LAK on r2SCAN geometries predicts that H-substituted InGaZnO$_4$ (R3m, 2.78% of the O sublattice, 1.4×10²¹ cm⁻³) (crystal with Ga and Zn in separate layers, periodic array of neutral dopants, site beside 1 Ga and 3 Zn, at the undoped r2SCAN lattice, site symmetry m, no spin-orbit coupling) (remark: the same calculation in HSE06 missed its lab check) has a rise of the absorption edge (undoped host with as many electrons in rigid bands) of 1.323 eV, an optical effective mass (undoped host with as many electrons in rigid bands) of 0.466 m_e and a unscreened plasma energy (undoped host with as many electrons in rigid bands) of 2.01 eV. TASK on r2SCAN geometries gives bulk GaAs (F-43m) in which Sn substitutes for 6.25% of the Ga (N_Sn = 1.4×10²¹ cm⁻³) (periodic neutral impurities, r2SCAN lattice of the undoped host, spin-orbit coupling neglected) (remark: the same calculation in HSE06 missed its lab check) a rise of the absorption edge (undoped host with as many electrons in rigid bands) of 0.910 eV, an optical effective mass (undoped host with as many electrons in rigid bands) of 0.239 m_e and a unscreened plasma energy (undoped host with as many electrons in rigid bands) of 2.82 eV. TASK on r2SCAN geometries predicts that bulk GaAs (F-43m) in which Ge substitutes for 6.25% of the Ga (N_Ge = 1.4×10²¹ cm⁻³) (periodic neutral impurities, r2SCAN lattice of the undoped host, spin-orbit coupling neglected) (remark: the same calculation in HSE06 missed its lab check; the sampled k-points may miss some valleys) has a rise of the absorption edge (undoped host with as many electrons in jellium) of 0.876 eV, an optical effective mass (undoped host with as many electrons in jellium) of 0.237 m_e and a unscreened plasma energy (undoped host with as many electrons in jellium) of 2.83 eV. DFT (r2SCAN) predicts that heavily doped Ge (Fd-3m) with Te substituting for 1.56% of the host atoms (6.8×10²⁰ cm⁻³) (regularly spaced neutral dopants, constrained to the pristine r2SCAN cell, no SO coupling, CBM assigned to the L point) (remark: the same calculation in HSE06 missed its lab check; the sampled k-points may miss some valleys) has a rise of the absorption edge (undoped host with as many electrons in jellium) of 0.624 eV, an optical effective mass (undoped host with as many electrons in jellium) of 0.201 m_e and a unscreened plasma energy (undoped host with as many electrons in jellium) of 3.06 eV. DFT (r2SCAN) predicts that zirconium-doped In$_2$O$_3$ (Ia-3) with [Zr_In] = 1.9×10²¹ cm⁻³ (6.25% of that sublattice) (periodic neutral impurity centers of point group 2, first coordination shell of 6 O, pristine r2SCAN lattice vectors, non-SOC calculation) (remark: the same calculation in HSE06 missed its lab check; another form is close in energy, and other methods may prefer it) has a rise of the absorption edge (undoped host with as many electrons in rigid bands) of 1.716 eV, an optical effective mass (undoped host with as many electrons in rigid bands) of 0.463 m_e and a unscreened plasma energy (undoped host with as many electrons in rigid bands) of 2.38 eV. TASK on r2SCAN geometries gives ZnO (P63mc) at a doping level of 1.2×10²¹ cm⁻³ (2.78% substitution of Zn by Ge) (periodic neutral impurities, r2SCAN lattice of the undoped host, spin-orbit coupling neglected) (remark: the same calculation in HSE06 missed its lab check) a rise of the absorption edge (undoped host with as many electrons in rigid bands) of 1.836 eV, an optical effective mass (undoped host with as many electrons in rigid bands) of 0.543 m_e and a unscreened plasma energy (undoped host with as many electrons in rigid bands) of 2.44 eV. HSE06 on r2SCAN geometries predicts that F-doped SnO$_2$ (P42/mnm, 3.12% of O sites substituted, 1.7×10²¹ cm⁻³) (periodic neutral impurities, r2SCAN lattice of the undoped host, spin-orbit coupling neglected) (remark: this method missed its lab check) has a rise of the absorption edge (undoped host with as many electrons in rigid bands) of 1.856 eV, an optical effective mass (undoped host with as many electrons in rigid bands) of 0.430 m_e and a unscreened plasma energy (undoped host with as many electrons in rigid bands) of 2.35 eV. DFT (r2SCAN) predicts that SnO2 (P42/mnm) with Sb on 4.17% of the Sn sites (1.1×10²¹ cm⁻³) (periodic array of neutral dopants, at the undoped r2SCAN lattice, no spin-orbit coupling) (remark: the same calculation in HSE06 missed its lab check) has a rise of the absorption edge (undoped host with as many electrons in rigid bands) of 1.486 eV, an optical effective mass (undoped host with as many electrons in rigid bands) of 0.405 m_e and a unscreened plasma energy (undoped host with as many electrons in rigid bands) of 1.98 eV. HSE06 on r2SCAN geometries gives the F-43m InP host with silicon incorporated at 3.7% of the phosphorus lattice positions (7.3×10²⁰ cm⁻³) (periodic impurity array (q = 0), undoped r2SCAN+rVV10 latt. params., w/o SOC) (remark: this method missed its lab check) a rise of the absorption edge of 0.229 eV, an optical effective mass of the holes of 0.503 m_e and a unscreened plasma energy of 1.41 eV. TASK on r2SCAN geometries gives Ge (Fd-3m) substitutionally doped with 1.4×10²¹ cm⁻³ Al (3.12 at.%) (regularly spaced neutral dopants, constrained to the pristine r2SCAN cell, no SO coupling, CBM assigned to the L point) (remark: the same calculation in HSE06 missed its lab check) a rise of the absorption edge of 0.952 eV, an optical effective mass of the holes of 0.302 m_e and a unscreened plasma energy of 2.50 eV. HSE06 on r2SCAN geometries predicts that InGaZnO4 (R3m) with Hf on 25% of the Zn sites (3.1×10²¹ cm⁻³) (crystal with Ga and Zn in separate layers, periodic array of neutral dopants, at the undoped r2SCAN lattice, no spin-orbit coupling) (remark: this method missed its lab check) has a rise of the absorption edge (undoped host with as many electrons in rigid bands) of 2.753 eV, an optical effective mass (undoped host with as many electrons in rigid bands) of 0.764 m_e and a unscreened plasma energy (undoped host with as many electrons in rigid bands) of 3.33 eV. DFT (r2SCAN) gives In2O3 (Ia-3) with F on 2.08% of the O sites (9.5×10²⁰ cm⁻³) (periodic array of neutral dopants, at the undoped r2SCAN lattice, no spin-orbit coupling) (remark: the same calculation in HSE06 missed its lab check) a rise of the absorption edge (undoped host with as many electrons in rigid bands) of 1.221 eV, an optical effective mass (undoped host with as many electrons in rigid bands) of 0.389 m_e and a unscreened plasma energy (undoped host with as many electrons in rigid bands) of 1.84 eV. TASK on r2SCAN geometries predicts that GaN (P63mc) at a doping level of 2.7×10²¹ cm⁻³ (6.25% substitution of Ga by Mg) (periodic neutral impurities, r2SCAN lattice of the undoped host, spin-orbit coupling neglected) (remark: the same calculation in HSE06 missed its lab check) has a rise of the absorption edge (undoped host with as many holes in rigid bands) of 0.491 eV, an optical effective mass (undoped host with as many holes in rigid bands) of 1.38 m_e and a unscreened plasma energy (undoped host with as many holes in rigid bands) of 1.65 eV. HSE06 on r2SCAN geometries gives Si-substituted InGaZnO$_4$ (R3m, 11.1% of the Ga sublattice, 1.4×10²¹ cm⁻³) (crystalline, Ga and Zn in distinct layers, ordered neutral dopants, lattice constants fixed at pristine r2SCAN values, SOC neglected) (remark: this method missed its lab check) a rise of the absorption edge (undoped host with as many electrons in rigid bands) of 1.341 eV, an optical effective mass (undoped host with as many electrons in rigid bands) of 0.455 m_e and a unscreened plasma energy (undoped host with as many electrons in rigid bands) of 2.03 eV. TASK on r2SCAN geometries gives P42/mnm SnO$_2$ containing 8.6×10²⁰ W atoms/cm³ in place of 3.12% of the Sn atoms (periodic neutral impurities, r2SCAN lattice of the undoped host, spin-orbit coupling neglected) (remark: the same calculation in HSE06 missed its lab check; dopant states pin the Fermi level, so the carrier count is an estimate) a rise of the absorption edge (undoped host with as many electrons in rigid bands) of 0.908 eV, an optical effective mass (undoped host with as many electrons in rigid bands) of 0.353 m_e and a unscreened plasma energy (undoped host with as many electrons in rigid bands) of 1.43 eV. TASK on r2SCAN geometries predicts that Ti-substituted InGaZnO$_4$ (R3m, 25% of the Ga sublattice, 3.1×10²¹ cm⁻³) (crystalline, Ga and Zn in distinct layers, ordered neutral dopants, lattice constants fixed at pristine r2SCAN values, SOC neglected) (remark: the same calculation in HSE06 missed its lab check; dopant states pin the Fermi level, so the carrier count is an estimate) has a rise of the absorption edge (undoped host with as many electrons in rigid bands) of 1.173 eV, an optical effective mass (undoped host with as many electrons in rigid bands) of 0.450 m_e and a unscreened plasma energy (undoped host with as many electrons in rigid bands) of 1.91 eV. TASK on r2SCAN geometries predicts that the R3m phase of InGaZnO$_4$ with silicon impurities occupying 6.25% of the zinc lattice sites (7.7×10²⁰ per cm³) (non-SOC calculation, crystal with distinct Ga and Zn layers, ordered array of charge-neutral dopants, local symmetry C$_s$, undoped lattice constants from r2SCAN) (remark: the same calculation in HSE06 missed its lab check) has a rise of the absorption edge (undoped host with as many electrons in rigid bands) of 1.362 eV, an optical effective mass (undoped host with as many electrons in rigid bands) of 0.507 m_e and a unscreened plasma energy (undoped host with as many electrons in rigid bands) of 2.04 eV. TASK on r2SCAN geometries predicts that bulk GaAs (F-43m) in which Be substitutes for 6.25% of the Ga (N_Be = 1.4×10²¹ cm⁻³) (periodic neutral impurities, r2SCAN lattice of the undoped host, spin-orbit coupling neglected) (remark: the same calculation in HSE06 missed its lab check) has a rise of the absorption edge (undoped host with as many holes in rigid bands) of 0.637 eV, an optical effective mass (undoped host with as many holes in rigid bands) of 0.425 m_e and a unscreened plasma energy (undoped host with as many holes in rigid bands) of 2.11 eV. LAK on r2SCAN geometries predicts that hexagonal GaN (P63mc) in which Mg substitutes for 1.39% of the Ga (dopant concentration 6.1×10²⁰ cm⁻³) (periodic neutral impurities, r2SCAN lattice of the undoped host, spin-orbit coupling neglected) (remark: the same calculation in HSE06 missed its lab check) has a rise of the absorption edge of 0.159 eV, an optical effective mass of the holes of 1.61 m_e and a unscreened plasma energy of 0.723 eV. TASK on r2SCAN geometries predicts that the F-43m InAs host with zinc incorporated at 1.56% of the indium lattice positions (2.8×10²⁰ cm⁻³) (periodic impurity array (q = 0), undoped r2SCAN+rVV10 latt. params., w/o SOC) (remark: the same calculation in HSE06 missed its lab check) has a rise of the absorption edge (undoped host with as many holes in rigid bands) of 0.245 eV, an optical effective mass (undoped host with as many holes in rigid bands) of 0.451 m_e and a unscreened plasma energy (undoped host with as many holes in rigid bands) of 0.922 eV. LAK on r2SCAN geometries gives bulk GaAs (F-43m) in which Zn substitutes for 6.25% of the Ga (N_Zn = 1.4×10²¹ cm⁻³) (periodic neutral impurities, r2SCAN lattice of the undoped host, spin-orbit coupling neglected) (remark: the same calculation in HSE06 missed its lab check) a rise of the absorption edge of 0.586 eV, an optical effective mass of the holes of 0.457 m_e and a unscreened plasma energy of 2.04 eV. DFT (r2SCAN) predicts that ZnO (P63mc) with Sc on 6.25% of the Zn sites (2.6×10²¹ cm⁻³) (periodic array of neutral dopants, at the undoped r2SCAN lattice, no spin-orbit coupling) (remark: the same calculation in HSE06 missed its lab check) has a rise of the absorption edge (undoped host with as many electrons in rigid bands) of 1.998 eV, an optical effective mass (undoped host with as many electrons in rigid bands) of 0.584 m_e and a unscreened plasma energy (undoped host with as many electrons in rigid bands) of 2.50 eV. LAK on r2SCAN geometries gives InP (F-43m) with Si on 6.25% of the P sites (1.2×10²¹ cm⁻³) (periodic array of neutral dopants, at the undoped r2SCAN+rVV10 lattice, no spin-orbit coupling) (remark: the same calculation in HSE06 missed its lab check) a rise of the absorption edge (undoped host with as many holes in rigid bands) of 0.461 eV, an optical effective mass (undoped host with as many holes in rigid bands) of 0.575 m_e and a unscreened plasma energy (undoped host with as many holes in rigid bands) of 1.71 eV. TASK on r2SCAN geometries predicts that InP (F-43m) with Cd on 3.7% of the In sites (7.3×10²⁰ cm⁻³) (periodic array of neutral dopants, at the undoped r2SCAN+rVV10 lattice, no spin-orbit coupling) (remark: the same calculation in HSE06 missed its lab check) has a rise of the absorption edge of 0.319 eV, an optical effective mass of the holes of 0.512 m_e and a unscreened plasma energy of 1.40 eV. DFT (r2SCAN) gives ZnO (P63mc) at a doping level of 2.6×10²¹ cm⁻³ (6.25% substitution of Zn by Zr) (periodic neutral impurities, r2SCAN lattice of the undoped host, spin-orbit coupling neglected) (remark: the same calculation in HSE06 missed its lab check) a rise of the absorption edge (undoped host with as many electrons in rigid bands) of 2.746 eV, an optical effective mass (undoped host with as many electrons in rigid bands) of 0.706 m_e and a unscreened plasma energy (undoped host with as many electrons in rigid bands) of 3.22 eV. DFT (r2SCAN) predicts that InGaZnO4 (R3m) with Al on 11.1% of the Zn sites (1.4×10²¹ cm⁻³) (crystal with Ga and Zn in separate layers, periodic array of neutral dopants, at the undoped r2SCAN lattice, no spin-orbit coupling) (remark: the same calculation in HSE06 missed its lab check) has a rise of the absorption edge (undoped host with as many electrons in rigid bands) of 1.350 eV, an optical effective mass (undoped host with as many electrons in rigid bands) of 0.467 m_e and a unscreened plasma energy (undoped host with as many electrons in rigid bands) of 2.01 eV. TASK on r2SCAN geometries gives heavily doped Ge (Fd-3m) with Sb substituting for 1.85% of the host atoms (8.1×10²⁰ cm⁻³) (regularly spaced neutral dopants, constrained to the pristine r2SCAN cell, no SO coupling, CBM assigned to the L point) (remark: the same calculation in HSE06 missed its lab check) a rise of the absorption edge (undoped host with as many electrons in rigid bands) of 0.584 eV, an optical effective mass (undoped host with as many electrons in rigid bands) of 0.171 m_e and a unscreened plasma energy (undoped host with as many electrons in rigid bands) of 2.56 eV. TASK on r2SCAN geometries predicts that InGaZnO4 (R3m) with Nb on 6.25% of the Zn sites (7.7×10²⁰ cm⁻³) (crystal with Ga and Zn in separate layers, periodic array of neutral dopants, at the undoped r2SCAN lattice, no spin-orbit coupling) (remark: the same calculation in HSE06 missed its lab check; dopant states pin the Fermi level, so the carrier count is an estimate) has a rise of the absorption edge (undoped host with as many electrons in rigid bands) of 1.039 eV, an optical effective mass (undoped host with as many electrons in rigid bands) of 0.421 m_e and a unscreened plasma energy (undoped host with as many electrons in rigid bands) of 1.76 eV. TASK on r2SCAN geometries predicts that Ge (Fd-3m) with Al on 0.463% of the Ge sites (2.0×10²⁰ cm⁻³) (periodic array of neutral dopants, at the undoped r2SCAN lattice, no spin-orbit coupling, conduction band edge taken at L) (remark: the same calculation in HSE06 missed its lab check) has a rise of the absorption edge of 0.324 eV, an optical effective mass of the holes of 0.240 m_e and a unscreened plasma energy of 1.08 eV. TASK on r2SCAN geometries gives ZnO (P63mc) at a doping level of 1.2×10²¹ cm⁻³ (2.78% substitution of O by H) (periodically repeated neutral impurity with 3m point symmetry, at the pure host's r2SCAN lattice constants, SOC not included) (remark: the same calculation in HSE06 missed its lab check; another form is close in energy, and other methods may prefer it) a rise of the absorption edge (undoped host with as many electrons in rigid bands) of 1.281 eV, an optical effective mass (undoped host with as many electrons in rigid bands) of 0.460 m_e and a unscreened plasma energy (undoped host with as many electrons in rigid bands) of 1.88 eV. LAK on r2SCAN geometries gives heavily doped Ge (Fd-3m) with In substituting for 1.85% of the host atoms (8.1×10²⁰ cm⁻³) (regularly spaced neutral dopants, constrained to the pristine r2SCAN cell, no SO coupling, CBM assigned to the L point) (remark: the same calculation in HSE06 missed its lab check) a rise of the absorption edge (undoped host with as many holes in rigid bands) of 0.660 eV, an optical effective mass (undoped host with as many holes in rigid bands) of 0.303 m_e and a unscreened plasma energy (undoped host with as many holes in rigid bands) of 1.92 eV. LAK on r2SCAN geometries predicts that the F-43m GaAs host with magnesium incorporated at 1.56% of the gallium lattice positions (3.4×10²⁰ cm⁻³) (periodic neutral impurities, r2SCAN lattice of the undoped host, spin-orbit coupling neglected) (remark: the same calculation in HSE06 missed its lab check) has a rise of the absorption edge of 0.270 eV, an optical effective mass of the holes of 0.427 m_e and a unscreened plasma energy of 1.05 eV.